Formula  Symmetry  System  expt.  Functional  Remark  Result
BaMgGe  Pnma  -  -  GGA-PBEsol  -  G_VRH 23.35 GPa; Young's modulus E in the Hill approximation 57.61 GPa; VRH Poisson's ratio 0.234; longitudinal acoustic velocity (polycrystalline average) 3.758 km/s; transverse sound velocity vt of the polycrystalline aggregate 2.215 km/s; Debye characteristic temperature from elastic data 242.8 K
cotunnite-type lead(II) bromide  No. 62  -  band gap 4.23 eV (from exciton spectrum)  DD-r2SCANH  -  calculated band-gap energy 4.52 eV
cubic intermetallic Cr2MoFe  No. 225  lattice fixed to that of V2MoFe  -  r²SCAN  doubtful  magnetic moment 0.44 μB per atom
trigonal intermetallic Ti3WAl2  No. 164  -  -  HSE06  -  heat of formation -0.39 eV per atom
MgGa2PbN4  I-42m  -  -  LDA  -  heat of formation -0.45 eV per atom
Rh3Ag2Sb  P-3m1  -  -  GGA-PBEsol  -  atomic volume 15.5 Å³ per atom
monoclinic nickel tungsten boride NiW3B4  No. 8  +1.8% [100]/[010] shear strain  -  r²SCAN  without LO-TO splitting  top zone-centre optical mode 763 cm^-1
rhombohedral rubidium potassium gold arsenide RbK4AuAs2  No. 166  -  -  HSE06  -  calculated minimum direct band gap 1.718 eV